{"compound": "amorphous oxide of In and Ga in the atomic ratio 2:1", "system": "O atom (neighbours Ga at 2.08 Å (which has 5 O), In at 2.17 Å (4 O), In at 2.25 Å (5 O), In at 2.32 Å (6 O); 3.05 Å from the defect) at an O vacancy (charge +2; the missing O was bonded to 3 In; nearest metals In at 2.3 Å, In at 2.6 Å, Ga at 2.9 Å, In at 3.3 Å and Ga at 3.4 Å)", "method": "LAK with a full core hole on r2SCAN geometries", "remark": "such values missed their lab check; a learned potential made the glass", "oxygen K-edge absorption threshold shift ΔE relative to the same atom in the absence of the defect [eV]": -0.04, "E_centroid(with defect) − E_centroid(without defect) for the same atom's O K-edge absorption [eV]": -0.28}
{"compound": "bilayer of BiTeCl (Cl-Bi-Te from the bottom) on BiTeCl (Te-Bi-Cl from the bottom) in AbC AcB stacking", "system": "sites lettered from the bottom, anions in capitals", "method": "HSE06-D3(BJ) on r2SCAN+rVV10 geometries", "remark": "not checked against measurements", "potential step (top vacuum minus bottom vacuum) [mV]": -61.6}
{"compound": "acetic acid adsorbed on fluorinated wurtzite ZnO(0001), with 5.6 bridging F per nm²", "system": "coverage 0.92 per nm², intact", "method": "HSE06-D3//r2SCAN+rVV10", "remark": "not checked against measurements; the slab has an unscreened polarization field; at best metastable, as a reacted form is lower in r2SCAN+rVV10", "E_ads (negative for stable adsorption) [eV]": -1.48}
{"compound": "the reaction Ni(tmeda)Cl2* → NiCl2* + tmeda* on Ni/Si-terminated NiSi(111) precovered with 2.6 N(CH3)2 per nm²", "system": "1.54 nm² cell, tmeda: tetramethylethylenediamine", "method": "RPBE//rev-vdW-DF2", "remark": "the path may rise further; any barrier to entering the layer is left out; only an estimate, as no saddle converged; may be bound too weakly, as this method favours another spin", "transition-state level on the energy profile, with the gas-phase reactant as zero [eV]": 1.78}
{"compound": "rock-salt magnesium oxide", "system": "point defect Fe_Mg, net spin 5 μB at charge +1 and 4 μB at charge 0", "method": "DFT-r2SCAN", "remark": "this method missed its lab check", "(+1/0) defect level above the top of the valence band [eV]": 2.52, "(+1/0) defect level below the bottom of the conduction band [eV]": 3.18}
{"compound": "W(110)-(2×1)-O (0.5 ML O in threefold hollows)", "system": "etch step *W + *OH + HCl(g) → *W-Cl + H2O(g) (HCl turning OH into H2O; once the site has reacted with 1 HCl), 1.13 nm² cell", "method": "rev-vdW-DF2//r2SCAN+rVV10", "remark": "not checked against measurements; other bonds change too", "ΔE_rxn (separated reactants → separated products, most favourable site found) [eV]": -0.45}
{"compound": "θ-aluminum oxide", "space_group": "C2/m, monoclinic", "system": "Si_Al–Si_Al, charge +1, spin 1/2, on the Al site with 4 O at a mean 1.77 Å and the Al site with 4 O at a mean 1.77 Å, about Cs symmetry, nucleus: Al with 6 O at 1.86 to 2.00 Å, 3.31 Å from the atom with the most spin", "method": "PBEsol on HSE06 geometries", "remark": "this charge is never the stable one", "quadrupole coupling constant CQ(²⁷Al) [MHz]": 3.41, "Voronoi spin population of the atom [electrons]": 0.020}
{"compound": "dissociation of adsorbed CH3C into adsorbed CH2C and H on Rh(100)", "method": "rev-vdW-DF2", "remark": "not checked against measurements", "reaction energy E_rxn, non-interacting separate adsorbates [eV]": 0.14}
{"compound": "tetragonal STO", "system": "F_O–Al_Ti, charge +1, spin 1/2, on the O site with 4 Sr and 2 Ti at a mean 2.49 Å, about C1 symmetry, nucleus: O with 2 Ti at 1.94 to 1.99 Å and 3 Sr at 2.62 to 2.83 Å, 2.83 Å from the atom with the most spin", "method": "r2SCAN on HSE06 geometries", "remark": "some of the distortion may be the host's own", "quadrupolar coupling constant χ of oxygen-17 [MHz]": -1.17, "Voronoi spin population of the atom [electrons]": 0.043}
{"compound": "Si(100)-(2×1), with one Br on each dimer atom", "system": "C atom (in CH3AlCl; bonded to 3 H and Al) of reacted AlMe2Cl (split into CH3AlBrCl (with Br from the slab, with no bond to the surface) and CH3 (on Si)), coverage 0.85 per nm²", "method": "PBEsol ΔSCF on r2SCAN+rVV10 geometries", "remark": "not checked against measurements; other products may be lower", "C 1s CLS (reference: C bonded to 3 H and Al in AlMe2Cl gas) [eV]": -1.56}
{"compound": "α-cristobalite SiO2(101) with a single-silanol density of 4.9 nm⁻²", "system": "band of the bend of OH bonded to Si and Zn (one mode per cell) at the reacting site after the step Zn-O-H* + Hf(NMe2)4 → Zn-O-Hf(NMe2)3* + HNMe2 (earlier: ZnMe2 binds at O-H and loses Me as CH4, then H2O replaces the grafted group's Me with OH, releasing CH4), 1.6 nm² cell", "method": "DFT-PBEsol", "remark": "not checked against measurements; the product may have lower forms; rough, from few k-points", "per-cell infrared absorption intensity summed over x and y in the surface plane [km/mol]": 120}
{"compound": "Ge vacancy near the SiO2/Si0.5Ge0.5(001) interface (Si0.5Ge0.5 strained to Si)", "system": "9.0 Å into the Si0.5Ge0.5 from interface 2, at a site bonded to 2 Ge + 2 Si", "method": "DFT-HSE06", "remark": "one site in one model; a nearby site is lower; a lower state of another sort isn't counted; not converged with the cell's size; this method missed its lab check", "defect transition level above the valence band of Si0.5Ge0.5 for charge 0 → -1, without lattice relaxation after the transition [eV]": 0.35, "E_relax after vertical transition (0 → -1) [eV]": 0.16, "defect transition level above the valence band of Si0.5Ge0.5 for charge -1 → 0, without lattice relaxation after the transition [eV]": 0.03, "E_relax after vertical transition (-1 → 0) [eV]": 0.16, "configuration coordinate displacement ΔQ for the 0/-1 transition [amu^½ Å]": 2.5}
{"compound": "clean ZrN(100) surface", "system": "ordered monolayer of the carboxylic acid C9H18O2 (R-COOH → RCOO* + ½ H2, R = octyl)", "method": "r2SCAN+rVV10 on rev-vdW-DF2 geometries", "remark": "this kind of calculation missed its lab check", "grafting density giving the lowest per-molecule energy (of 3.18, 3.82 and 4.77) [molecules/nm²]": 4.77}
{"compound": "solid Cu(hfac)2(C5H6N2) (C5H6N2 has SMILES Cc1ccncn1)", "system": "molecular crystal, space group I41/a, 8 formula units per primitive cell", "method": "r2SCAN+rVV10//rev-vdW-DF2", "remark": "the same calculation in rev-vdW-DF2 missed its lab check on differences between like compounds", "vibrationless sublimation energy Δ_subE at 0 K [kJ mol⁻¹]": 172.2, "molar enthalpy of sublimation at T = 298 K, taken as the electronic sublimation energy minus 2RT [kJ mol⁻¹]": 167.3}
{"compound": "C2* → 2 C* on the Al-terminated NiAl(100) surface", "method": "r2SCAN+rVV10//rev-vdW-DF2", "remark": "the same calculation in rev-vdW-DF2 missed its lab check; the saddle has no imaginary mode on a rigid slab", "barrier height from the adsorbed reactant to the transition state [eV]": 2.07}
{"compound": "polar orthorhombic HfO2 (space group Pca2_1) with 3.12% of the cations replaced by Ba and 3.12% by Mo", "system": "stress-free, one quasi-random Hf30BaMoO64 cell, lowest unconstrained path found for polarization reversal in 32 formula units", "method": "DFT-PBEsol", "remark": "not checked against measurements", "polarization switching barrier [meV per formula unit]": 35.3}
{"compound": "hexagonal boron nitride", "system": "N_B–Al_B, at the measured lattice, charge 0", "method": "DFT-r2SCAN", "Bader partial charge q on one nitrogen atom lying 2.8 Å from the defect center [e]": -2.24, "Bader partial charge q on one nitrogen atom lying 3.0 Å from the defect center [e]": -2.31, "B Bader charge averaged over 2 atoms located 3.3 Å from the center of the defect [e]": 2.21, "B Bader charge averaged over 2 atoms located 3.4 Å from the center of the defect [e]": 2.22, "Bader partial charge q on one boron atom lying 3.6 Å from the defect center [e]": 2.21, "Bader partial charge q on one boron atom lying 3.7 Å from the defect center [e]": 2.21}
{"compound": "hexagonal lanthana", "space_group": "P-3m1, trigonal", "system": "point defect Pd_i, in the lowest form on its migration path", "method": "DFT-HSE06", "remark": "a rival form or path lies close; not checked against measurements", "lowest principal value of the force dipole tensor at defect charge q = 0 (positive when it dilates the crystal) [eV]": 13.2, "intermediate principal elastic dipole component, charge 0 (sign convention: positive = expansive) [eV]": 14.5, "elastic dipole tensor, max. principal value (q = 0, > 0 for expansion) [eV]": 26.3}
{"compound": "Zn2SnO4 (P4122) with In at 1.5×10²¹ cm⁻³ on 6.25% of Zn sites", "system": "periodic array of neutral dopants, site beside 6 O, at the undoped r2SCAN lattice, site symmetry 2, no spin-orbit coupling", "method": "TASK on r2SCAN geometries", "remark": "not checked against measurements; another form is close in energy, and other methods may prefer it", "Fermi level referenced to the CBM in the charged, jellium-compensated undoped cell with as many conduction electrons [eV]": 1.301}
{"compound": "reaction CuI* → Cu* + I* on Al-terminated θ-CuAl2(001) precovered with 19.2 H per nm²", "system": "1.46 nm² cell", "method": "r2SCAN+rVV10//rev-vdW-DF2", "remark": "this method puts whole depositions too far uphill; the layer rearranges into a higher form than its reference, and a lower one may exist", "reaction energy E_rxn, non-interacting separate adsorbates [eV]": -0.08}
{"compound": "amorphous oxide of In and Ga in the atomic ratio 3:1", "system": "In atom (bonded to 6 O; 3.51 Å from the defect) at an O vacancy (charge +2; the missing O was bonded to 3 In and 1 Ga; nearest metals In at 2.1 Å, Ga at 2.4 Å, In at 2.5 Å, In at 2.7 Å and Ga at 3.3 Å)", "method": "HSE06 on r2SCAN geometries", "remark": "such values missed their lab check, which had only other elements; a learned potential made the glass", "¹¹⁵In nuclear quadrupole coupling constant (C_Q) [MHz]": -241}
{"compound": "Cu on Si's site near the interface of pseudomorphic Si0.75Ge0.25 on Si(001)", "system": "2.0 Å into the Si from interface 1, at a site bonded to 4 Si", "method": "DFT-HSE06", "remark": "one site in one model", "(0/-1) charge transition level above the VBM of Si0.75Ge0.25 [eV]": 0.23, "energy from the 0/-1 defect transition level up to the Si0.75Ge0.25 CBM [eV]": 0.68, "(0/-1) charge transition level above the Si VBM [eV]": 0.49, "distance of the (0/-1) trap level below EC of Si [eV]": 0.63, "(-1/-2) charge transition level above the VBM of Si0.75Ge0.25 [eV]": 0.69, "energy from the -1/-2 defect transition level up to the Si0.75Ge0.25 CBM [eV]": 0.22}
{"compound": "second transition state for Al–As bond cleavage in AlCl2(H2O)-AsH2 (AlAs cluster model) by HBr in aqueous solution", "system": "3 further explicit waters, etchant at 1 mol/L, its parts already together, direct path with no adduct; at this point: Al-Br forms and Al-As breaks", "method": "ωB97M-V/SMD//B3LYP-D4", "intrinsic atomic orbital partial charge on the central aluminum atom [e]": 1.19, "partial charge on the leaving arsenic from intrinsic atomic orbital analysis [e]": 0.10, "forming-bond Al–Br Wiberg index": 0.12}
{"compound": "amorphous Ga-Zn oxide (Ga:Zn = 1:1)", "system": "10 O atoms (those within 4 Å of the defect) at an O vacancy (charge +2; the missing O was bonded to 2 Ga and 1 Zn; nearest metals Ga at 1.7 Å, Ga at 2.0 Å, Zn at 2.3 Å, Ga at 2.6 Å and Ga at 2.7 Å)", "method": "DFT-r2SCAN", "remark": "not checked against measurements; a learned potential made the glass; without the cell's charged background, about 0.2 eV higher per unit of positive charge", "mean O 1s binding energy shift in the initial-state approximation, relative to the same atoms without the defect [eV]": 0.34}
{"compound": "non-crystalline Ga2O3", "system": "O atom (bonded to 3 Ga at 1.83 to 1.94 Å), defect-free, quenched sample 6", "method": "HSE06 on r2SCAN geometries", "remark": "such values missed their lab check; a learned potential made the glass", "¹⁷O quadrupolar coupling constant C_Q [MHz]": 5.84}
{"compound": "the reaction TiCpCl3* + H* → TiCl3* + CpH* on Al-terminated γ-TiAl(110) precovered with 6.6 H per nm²", "system": "1.37 nm² cell", "method": "rev-vdW-DF2", "remark": "this method missed its lab check on clean surfaces' barriers; the layer rearranges into a lower form than its reference; the clean surface's value is doubtful; it binds differently on the clean surface", "change in transition-state energy from the clean surface, with both energies relative to the gas [eV]": 0.01}
{"compound": "β-Si3N4(0001) with surface densities of 6.0 nm⁻² for NH2 and 6.0 nm⁻² for NH", "system": "band of the rock of NH2 bonded to Si (mixed with the motion of the slab's own bonds; Si-N stretch of NH2 bonded to Si; the higher in wavenumber of 2 such; 5 modes per cell) at the reacting site before the step N-MoF5* + N2H4 → N-MoF4(NHNH2)* + HF (earlier: MoF6 binds at N-H and loses F as HF; one surface proton had also moved), 1.5 nm² cell", "method": "DFT-PBEsol", "remark": "not checked against measurements", "IR band intensity per simulation cell (electric field along the surface normal) [km/mol]": 57}
{"compound": "fourth intermediate in the aqueous cleavage of the Si-O bond of SiF3-OAl(OH)2(H2O) (a cluster model of a silicate of Al) by H3PO4", "system": "3 further explicit waters, etchant at 1 mol/L, associative path; at this point: adduct", "method": "ωB97M-V/SMD//B3LYP-D4", "Wiberg bond index of the Si–O bond to the leaving group": 0.46, "intrinsic atomic orbital partial charge on the central silicon atom [e]": 1.94, "partial charge on the leaving oxygen from intrinsic atomic orbital analysis [e]": -0.84}
{"compound": "hydroxylated monoclinic HfO2(001), with 7.6 bridging OH per nm²", "system": "band of the antisymmetric Hf-O stretch of OH bonded to two Hf (mixed with the antisymmetric Hf-O stretch of O bonded to two Hf and Mo; 2 modes per cell) at the reacting site before the step O-H* + O-MoO2Cl* → (O)2MoO2* + HCl (earlier: MoO2Cl2 binds at O-H and loses Cl as HCl), 1.1 nm² cell", "method": "r2SCAN+rVV10", "remark": "not checked against measurements; less sure, as it couples to atoms that were held", "IR band intensity per simulation cell (electric field along the surface normal) [km/mol]": 8.0}
{"compound": "near-interface H_i at the GaN(0001)/HfO2 interface", "system": "1.0 Å into the amorphous HfO2 from interface 1, the Ga face, (0001), of GaN against HfO2, bonded to 1 O at charge +1, bonded to 2 Hf at charge -1", "method": "DFT-HSE06", "remark": "one site in one model; not converged with the cell's size; this method missed its lab check; includes rebonding", "configuration coordinate displacement ΔQ for the +1/-1 transition [amu^½ Å]": 24.8}
{"compound": "diffusion of the interstitial N along the coincidence interface of Al3Sc(111) with N-terminated wurtzite AlN(000-1)", "system": "matched at 4:13 surface cells, rotated by 13.9°, AlN strained by 3.2% and 3.2%", "method": "DFT-r2SCAN", "remark": "this method missed its lab check; an idealized interface", "diffusion barrier along [10-1] [eV]": 1.35, "diffusion barrier along [-12-1] [eV]": 1.35, "minimum migration barrier over directions, relative to the bulk value [eV]": 0.29, "migration barrier in the easiest direction minus the bulk's, plus the segregation energy [eV]": -1.27}
{"compound": "N vacancy close to the Al0.25Ga0.75N(0001)/Al2O3 interface", "system": "1.5 Å into the Al0.25Ga0.75N from interface 1, the Ga face, (0001), of Al0.25Ga0.75N against Al2O3", "method": "TASK", "remark": "one site in one model; a metastable level in HSE06; the defect moves or rebonds away from this site; includes a wider rearrangement of the stack; an unsure charge correction; the same calculation in HSE06 missed its lab check", "(+3/+2) charge transition level above the VBM of Al0.25Ga0.75N [eV]": 2.81, "(+2/+1) charge transition level above the VBM of Al0.25Ga0.75N [eV]": 1.06}